Computed values

Compound & Space group & Theory & Result \\
\hline
K$_{3}$HF$_{2}$ & Immm, #71 & r2SCAN & density of states effective mass for electrons 1.1 m₀; effective conduction band density of states (300 K) 3.1e+19 per cm³; energy difference between the first and second conduction bands 1.18 eV; effective mass of a hole (m*$_{h}$) 2.7 m₀; density-of-states mass m$_{d}$* for holes 5.6 m₀; valence band effective density of states N$_{v}$ at 300 K 3.3e+20 per cm³ \\
BaAg$_{2}$SiSe$_{3}$S & P1, #1 & r²SCAN+rVV10 & density of states effective mass for electrons 0.25 m₀; effective conduction band density of states (300 K) 3.1e+18 per cm³; energy difference between the first and second conduction bands 1.44 eV; effective mass of a hole (m*$_{h}$) 0.40 m₀; density-of-states mass m$_{d}$* for holes 0.40 m₀; valence band effective density of states N$_{v}$ at 300 K 6.4e+18 per cm³ \\
SrTaAsO$_{6}$ & P312, #149 & r2SCAN & density of states effective mass for electrons 0.74 m₀; effective conduction band density of states (300 K) 1.6e+19 per cm³; energy difference between the first and second conduction bands 2.20 eV; effective mass of a hole (m*$_{h}$) 8.2 m₀; density-of-states mass m$_{d}$* for holes 15 m₀; valence band effective density of states N$_{v}$ at 300 K 1.4e+21 per cm³ \\
Ra$_{2}$NpPuO$_{6}$ & Fm$\bar{3}$m, #225 & r2SCAN & density of states effective mass for electrons 6.0 m₀; effective conduction band density of states (300 K) 3.7e+20 per cm³; gap to the next-higher conduction band in the same spin channel 0.38 eV; effective mass of a hole (m*$_{h}$) 14 m₀; density-of-states mass m$_{d}$* for holes 9.0 m₀; valence band effective density of states N$_{v}$ at 300 K 6.7e+20 per cm³ \\
NaGdOSe & I$\bar{4}$m2, #119 & r2SCAN & density of states effective mass for electrons 1.7 m₀; effective conduction band density of states (300 K) 5.3e+19 per cm³; gap to the next-higher conduction band in the same spin channel 0.34 eV; effective mass of a hole (m*$_{h}$) 0.95 m₀; density-of-states mass m$_{d}$* for holes 3.1 m₀; valence band effective density of states N$_{v}$ at 300 K 1.4e+20 per cm³ \\
RbAlTi$_{2}$O$_{6}$ & C2/c, #15 & r2SCAN & density of states effective mass for electrons 5.9 m₀; effective conduction band density of states (300 K) 3.6e+20 per cm³; energy difference between the first and second conduction bands 0.46 eV; effective mass of a hole (m*$_{h}$) 4.8 m₀; density-of-states mass m$_{d}$* for holes 9.9 m₀; valence band effective density of states N$_{v}$ at 300 K 7.9e+20 per cm³ \\
LiSGaF (LiSrGaF6) & P-31c & r2SCAN & density of states effective mass for electrons 0.59 m₀; effective conduction band density of states (300 K) 1.1e+19 per cm³; energy difference between the first and second conduction bands 1.16 eV; effective mass of a hole (m*$_{h}$) 21 m₀; density-of-states mass m$_{d}$* for holes 36 m₀; valence band effective density of states N$_{v}$ at 300 K 5.4e+21 per cm³ \\
LaCu$_{2}$AlS$_{4}$ & I222, #23 & r2SCAN & density of states effective mass for electrons 2.4 m₀; effective conduction band density of states (300 K) 9.5e+19 per cm³; energy difference between the first and second conduction bands 0.26 eV; effective mass of a hole (m*$_{h}$) 0.47 m₀; density-of-states mass m$_{d}$* for holes 0.47 m₀; valence band effective density of states N$_{v}$ at 300 K 8e+18 per cm³ \\
Na3Ho3TeS8 & R-3m & r2SCAN & density of states effective mass for electrons 1.3 m₀; effective conduction band density of states (300 K) 3.7e+19 per cm³; energy difference between the first and second conduction bands 0.63 eV; effective mass of a hole (m*$_{h}$) 1.0 m₀; density-of-states mass m$_{d}$* for holes 5.2 m₀; valence band effective density of states N$_{v}$ at 300 K 3e+20 per cm³ \\
CH$_{3}$LaO$_{7}$S & P4$_{3}$, #78 & r²SCAN+rVV10 & density of states effective mass for electrons 10 m₀; effective conduction band density of states (300 K) 8.4e+20 per cm³; energy difference between the first and second conduction bands 0.00 eV; effective mass of a hole (m*$_{h}$) 5.4 m₀; density-of-states mass m$_{d}$* for holes 5.3 m₀; valence band effective density of states N$_{v}$ at 300 K 3e+20 per cm³ \\
Cs2HfI6 & Fm-3m & r²SCAN+rVV10 & density of states effective mass for electrons 5.0 m₀; effective conduction band density of states (300 K) 2.8e+20 per cm³; energy difference between the first and second conduction bands 0.00 eV; effective mass of a hole (m*$_{h}$) 1.1 m₀; density-of-states mass m$_{d}$* for holes 4.4 m₀; valence band effective density of states N$_{v}$ at 300 K 2.3e+20 per cm³ \\
C$_{12}$H$_{9}$ClN$_{4}$O$_{3}$ & Cc, #9 & r²SCAN+rVV10 & density of states effective mass for electrons 8.0 m₀; effective conduction band density of states (300 K) 5.7e+20 per cm³; energy difference between the first and second conduction bands 0.01 eV; effective mass of a hole (m*$_{h}$) 4.6 m₀; density-of-states mass m$_{d}$* for holes 7.6 m₀; valence band effective density of states N$_{v}$ at 300 K 5.3e+20 per cm³ \\
TbCuS$_{2}$ & P2$_{1}$/c, #14 & r2SCAN & density of states effective mass for electrons 0.49 m₀; effective conduction band density of states (300 K) 8.7e+18 per cm³; energy difference between the first and second conduction bands 0.93 eV; effective mass of a hole (m*$_{h}$) 0.76 m₀; density-of-states mass m$_{d}$* for holes 1.0 m₀; valence band effective density of states N$_{v}$ at 300 K 2.5e+19 per cm³ \\
beta-CsCoO$_{2}$ & - & r²SCAN+U & density of states effective mass for electrons 23 m₀; effective conduction band density of states (300 K) 2.8e+21 per cm³; gap to the next-higher conduction band in the same spin channel 0.10 eV; effective mass of a hole (m*$_{h}$) 6.5 m₀; density-of-states mass m$_{d}$* for holes 8.7 m₀; valence band effective density of states N$_{v}$ at 300 K 6.4e+20 per cm³ \\
Ba$_{2}$PtPuO$_{6}$ & C2/m, #12 & r2SCAN & density of states effective mass for electrons 3.6 m₀; effective conduction band density of states (300 K) 1.7e+20 per cm³; gap to the next-higher conduction band in the same spin channel 0.04 eV; ΔE from CBM to opposite-spin CBM 1.08 eV; effective mass of a hole (m*$_{h}$) 0.78 m₀; density-of-states mass m$_{d}$* for holes 1.5 m₀ \\
NaHF$_{2}$ (sodium hydrogen difluoride) & R$\bar{3}$m, #166 & r2SCAN & density of states effective mass for electrons 0.63 m₀; effective conduction band density of states (300 K) 1.2e+19 per cm³; effective mass of a hole (m*$_{h}$) 5.8 m₀; density-of-states mass m$_{d}$* for holes 13 m₀; valence band effective density of states N$_{v}$ at 300 K 1.1e+21 per cm³; splitting of the top two valence bands 0.00 eV \\
MgCrVS4 & Imma & r2SCAN & density of states effective mass for electrons 0.89 m₀; effective conduction band density of states (300 K) 2.1e+19 per cm³; gap to the next-higher conduction band in the same spin channel 0.43 eV; ΔE from CBM to opposite-spin CBM 0.79 eV; effective mass of a hole (m*$_{h}$) 1.8 m₀; density-of-states mass m$_{d}$* for holes 3.0 m₀ \\
C14H20N2S2 & P21/c & r²SCAN+rVV10 & density of states effective mass for electrons 3.6 m₀; effective conduction band density of states (300 K) 1.7e+20 per cm³; energy difference between the first and second conduction bands 0.09 eV; effective mass of a hole (m*$_{h}$) 5.7 m₀; density-of-states mass m$_{d}$* for holes 7.1 m₀; valence band effective density of states N$_{v}$ at 300 K 4.7e+20 per cm³ \\
TbDyNBrCl$_{2}$ & C2/m, #12 & r²SCAN+rVV10 & density of states effective mass for electrons 1.2 m₀; effective conduction band density of states (300 K) 3.1e+19 per cm³; energy difference between the first and second conduction bands 1.49 eV; effective mass of a hole (m*$_{h}$) 2.5 m₀; density-of-states mass m$_{d}$* for holes 7.8 m₀; valence band effective density of states N$_{v}$ at 300 K 5.5e+20 per cm³ \\
Tl$_{4}$CaU$_{3}$O$_{12}$ & Im$\bar{3}$m, #229 & r2SCAN & density of states effective mass for electrons 6.8 m₀; effective conduction band density of states (300 K) 4.4e+20 per cm³; energy difference between the first and second conduction bands 0.00 eV; effective mass of a hole (m*$_{h}$) 0.99 m₀; density-of-states mass m$_{d}$* for holes 2.2 m₀; valence band effective density of states N$_{v}$ at 300 K 8.1e+19 per cm³ \\
CsMgF3 & Pm-3m & r2SCAN & density of states effective mass for electrons 0.45 m₀; effective conduction band density of states (300 K) 7.5e+18 per cm³; energy difference between the first and second conduction bands 1.29 eV; effective mass of a hole (m*$_{h}$) 2.8 m₀; density-of-states mass m$_{d}$* for holes 12 m₀; valence band effective density of states N$_{v}$ at 300 K 9.9e+20 per cm³ \\
Rb$_{2}$VSe$_{2}$S & C2/m, #12 & r²SCAN+rVV10 & density of states effective mass for electrons 2.7 m₀; effective conduction band density of states (300 K) 1.1e+20 per cm³; energy difference between the first and second conduction bands 0.47 eV; effective mass of a hole (m*$_{h}$) 4.4 m₀; density-of-states mass m$_{d}$* for holes 8.6 m₀; valence band effective density of states N$_{v}$ at 300 K 6.3e+20 per cm³ \\
LiC$_{2}$O$_{2}$ & C2/m, #12 & r2SCAN & density of states effective mass for electrons 9.0 m₀; effective conduction band density of states (300 K) 6.8e+20 per cm³; energy difference between the first and second conduction bands 0.54 eV; effective mass of a hole (m*$_{h}$) 1.7 m₀; density-of-states mass m$_{d}$* for holes 2.3 m₀; valence band effective density of states N$_{v}$ at 300 K 8.9e+19 per cm³ \\
C$_{9}$H$_{6}$FNO$_{2}$ & P2$_{1}$/c, #14 & r²SCAN+rVV10 & density of states effective mass for electrons 10 m₀; effective conduction band density of states (300 K) 8.1e+20 per cm³; energy difference between the first and second conduction bands 0.00 eV; effective mass of a hole (m*$_{h}$) 2.6 m₀; density-of-states mass m$_{d}$* for holes 7.2 m₀; valence band effective density of states N$_{v}$ at 300 K 4.8e+20 per cm³ \\
InGeF$_{7}$ & P2$_{1}$, #4 & r2SCAN & density of states effective mass for electrons 0.45 m₀; effective conduction band density of states (300 K) 7.5e+18 per cm³; energy difference between the first and second conduction bands 2.71 eV; effective mass of a hole (m*$_{h}$) 11 m₀; density-of-states mass m$_{d}$* for holes 9.5 m₀; valence band effective density of states N$_{v}$ at 300 K 7.4e+20 per cm³ \\
CaAlO(BO$_{3}$) & Ccc2, #37 & r2SCAN & density of states effective mass for electrons 0.53 m₀; effective conduction band density of states (300 K) 9.8e+18 per cm³; energy difference between the first and second conduction bands 1.67 eV; effective mass of a hole (m*$_{h}$) 17 m₀; density-of-states mass m$_{d}$* for holes 13 m₀; valence band effective density of states N$_{v}$ at 300 K 1.2e+21 per cm³ \\
NiPt(BO$_{3}$)$_{2}$ & R$\bar{3}$, #148 & r²SCAN+U & density of states effective mass for electrons 6.4 m₀; effective conduction band density of states (300 K) 4.1e+20 per cm³; gap to the next-higher conduction band in the same spin channel 0.19 eV; ΔE from CBM to opposite-spin CBM 0.13 eV; effective mass of a hole (m*$_{h}$) 2.4 m₀; density-of-states mass m$_{d}$* for holes 7.5 m₀ \\
Mn$_{5}$SnO$_{8}$ & C2, #5 & r²SCAN+U & density of states effective mass for electrons 0.39 m₀; effective conduction band density of states (300 K) 6.1e+18 per cm³; gap to the next-higher conduction band in the same spin channel 0.31 eV; effective mass of a hole (m*$_{h}$) 6.5 m₀; density-of-states mass m$_{d}$* for holes 5.9 m₀; valence band effective density of states N$_{v}$ at 300 K 3.6e+20 per cm³ \\
Mg4CdS5 & P3m1 & r2SCAN & density of states effective mass for electrons 0.43 m₀; effective conduction band density of states (300 K) 7.1e+18 per cm³; energy difference between the first and second conduction bands 0.57 eV; effective mass of a hole (m*$_{h}$) 1.2 m₀; density-of-states mass m$_{d}$* for holes 1.6 m₀; valence band effective density of states N$_{v}$ at 300 K 5.3e+19 per cm³ \\
RbTlMoBr$_{6}$ & P$\bar{3}$1c, #163 & r²SCAN+U+rVV10 & density of states effective mass for electrons 1.8 m₀; effective conduction band density of states (300 K) 6.3e+19 per cm³; gap to the next-higher conduction band in the same spin channel 0.00 eV; ΔE from CBM to opposite-spin CBM 2.78 eV; effective mass of a hole (m*$_{h}$) 15 m₀; density-of-states mass m$_{d}$* for holes 12 m₀ \\
La$_{2}$CoO$_{5}$ & P1, #1 & r²SCAN+U & density of states effective mass for electrons 2.4 m₀; effective conduction band density of states (300 K) 9.3e+19 per cm³; gap to the next-higher conduction band in the same spin channel 0.03 eV; effective mass of a hole (m*$_{h}$) 5.7 m₀; density-of-states mass m$_{d}$* for holes 6.7 m₀; valence band effective density of states N$_{v}$ at 300 K 4.4e+20 per cm³ \\
MgSc$_{2}$HfO$_{6}$ & R3, #146 & r2SCAN & density of states effective mass for electrons 14 m₀; effective conduction band density of states (300 K) 1.3e+21 per cm³; energy difference between the first and second conduction bands 0.01 eV; effective mass of a hole (m*$_{h}$) 6.3 m₀; density-of-states mass m$_{d}$* for holes 18 m₀; valence band effective density of states N$_{v}$ at 300 K 1.9e+21 per cm³ \\